{"formula": "EuAu2Si2", "sg": "I4/mmm", "xc": "r²SCAN", "volume dependence of the magnetic moment, ∂ln m/∂ln V": 0.03, "bulk modulus (K) [GPa]": 103}